Computed values

With optB88-vdW, we obtain for neutral N at an interstitial site in Bi2HfPd9 (P4/mmm) (24-atom supercell, referenced to the pure elements) an energy of formation of 0.79 eV.
Calculations on the (10-10) surface plane of Au3Cu (P63/mmc) (9.7 Å thin film) with SevenNet-l3i5 (machine-learned potential) yield a surface energy σ of 0.74 J/m2.
Calculations on TaNbMo2 (P4/mmm) with optB88-vdW (remark: doubtful: it includes the strain energy of another functional's geometry) yield a ΔEf of -0.17 eV/atom.
With HSE03, we obtain for the (001) surface plane of NbNiO4 (C2/m) (12.2 Å thin film) (remark: doubtful) a work function φ of 6.92 eV.
With DFT-PBEsol, we obtain for the (100) surface of Nb3MoCN2 (Immm) (4.4 Å film) a surface energy σ of 1.77 J/m2.
Calculations on a (10-10) film of MgNi2In (about 11 Å thick (on the ordered crystal's own axes), with Ga for the outermost In) with DFT (LDA) yield a density of states within about 0.2 eV of the Fermi energy of 0.724 states/eV per atom.
Calculations on Cd substituting for Ga (site 1 of 3) in Ga6InSb7 (P1) (sublattice concentration 1/12) with DFT-PBEsol yield a lattice parameter along the a axis of 6.177 Å, a b-axis length of 7.564 Å, a unit cell dimension c of 9.802 Å, a mean dopant-site bond length (CN = 4) of 2.749 Å and an atomic volume change ΔΩ/Ω0 of 0.454 %.
With DFT-HSE06, we obtain for In substituting for Si in Rh5Ge2Si (Pbam) (1 in 4) a density of states within about 0.4 eV of the Fermi energy of 0.382 states/eV per atom.